Calculated properties

Hf on Si's site next to Mg on Si's site in β-Si3N4 (P63/m) was studied in HSE06 (remark: some electrons of Hf_Si(-2) may be the host's own), where its pairing energy for E_F at the CBM (energy released on pairing) equals -1.71 eV. F on S's site in InPS4 (I-4) (in the growth that favours it most) was studied in r2SCAN with HSE06 band edges, where its defect formation energy ΔH_D,q (q = +1, E_F = E_V) equals -0.45 eV, its defect formation energy ΔH_D,q (q = 0, E_F = E_V) equals 1.98 eV and its defect formation energy ΔH_D,q (q = -1, E_F = E_V) equals 3.68 eV.